crystal & symmetry & theory & result \\
\hline
rhombohedral Ca1 Cs3 Np3 S8 & #166 & r2SCAN+rVV10 & quadrupole coupling size (Ca) 1.23 MHz; highest NQR line (Ca) 0.263 MHz \\
VS2Br2 & C2/m & r2SCAN+rVV10 & net magnetic moment 0.0 μB per atom \\